formula; space group; case; experimental value; method; remark; effective mass of electrons [m₀]
Al4MgGeN6; Cm; constrained to the MgAl4ZrN6 lattice; -; DFT (PBEsol); -; 0.27
ordered Ge0.5Si0.5O2; F-43m; -; -; PBEsol+U; -; 0.48
CrAgO2; C2/m; constrained to the NaCrO2 lattice; -; DFT (PBEsol); -; 0.43
smithsonite (ZnCO3); R-3c; +0.5% biaxial strain in the (0001) plane; -; WC; -; 0.70
ordered SrHf0.5Zr0.5O3; C2/m; -; -; DFT (PBE); -; 0.61
Sn3S4Se2; -; nanosheet, both in-plane lattice constants changed by +1.5%; -; DFT (PBE); doubtful; 0.36
InSc5N6; Cmmm; +1.5% shear, axes [100] and [001]; -; DFT-LDA; doubtful: the gap is so narrow that the bands may be inverted; 0.26
ordered Sn0.5Si0.5O2; C2; biaxially strained by +2% in the (010) plane; -; DFT-LDA; -; 0.61
ordered Cd0.25Hg0.25Zn0.5S; Cm; -; -; DFT (PBE); -; 0.11
Y2Tl2S3O; Pm; biaxially strained by -1% in the (001) plane; -; DFT (PBE); doubtful; 0.66
CsTlAs2F12; P-1; -3.6% biaxial strain in the (001) plane, other dimensions held; -; DFT (PBEsol); -; 1.11
ordered Ga0.4Al0.6As; R3m; constrained to the In2Al3As5 lattice; -; rSCAN; -; 0.07
Ti2PbSrO6; I4mm; -; -; DFT (PBEsol); doubtful; 0.64
SiTeO4; Cmmm; -; -; r2SCAN meta-GGA; -; 0.96
ordered Mg0.2Zn0.8O; R3m; biaxially strained by +0.5% in the (0001) plane; -; r2SCAN meta-GGA; -; 0.22
wurtzite MgSe; P63mc; -; -; PBEsol+D3; -; 0.19
ordered CuIn0.5Al0.5S2; P-3m1; -; -; r2SCAN meta-GGA; -; 0.35
Mg6ZnO7; R-3m; +1% biaxial strain in the (11-20) plane, other dimensions held; -; DFT (PBE); -; 0.41
SnBaSc2O6; R3; -; -; DFT (PBE); -; 0.54
ordered In0.4Ga0.4Al0.2P; R3m; biaxially strained by -3.6% in the (0001) plane; -; r2SCAN meta-GGA; -; 0.35
GaP; -; [110] axis strained by +2%, remaining dimensions unchanged; unstrained GaP (F-43m): electron mass = 0.34 m_e (300 K, optical); DFT-LDA; doubtful; 0.31
Ga3P2As; P3m1; +3% shear strain between [11-20] and [0001]; -; PBE+D3(BJ); -; 0.18
SrKCO3F; P-6m2; biaxially strained by +1% in the (0001) plane; -; DFT (PBEsol); -; 0.59
Hf3ZrO8; Amm2; +2.25% shear strain between [010] and [100]; -; DFT (PBEsol); -; 0.89
ordered InSe0.5S0.5; P-6m2; -; -; PBEsol+D3(BJ); -; 0.09
VTaSc2O8; I-4; ε_biax = +3% in the (001) plane, all other strains zero; -; r2SCAN+rVV10; doubtful; 3.76
LiNiF4; Cmmm; -; -; r2SCAN meta-GGA; -; 1.64
H; Cmmm; -; -; r2SCAN+D3(BJ); doubtful; 0.78
Pb6S5Se; P-3m1; biaxially strained by +4.5% in the (0001) plane; -; revPBE; doubtful: the gap is so narrow that the bands may be inverted; 0.18
ZrPCl; P-4m2; -; -; TPSS; -; 0.25
Ge2N2O; Cmc21; -; -; revPBE+D3(BJ); -; 0.34
W2ScNaO8; I-4; -; -; DFT (PBE); -; 2.07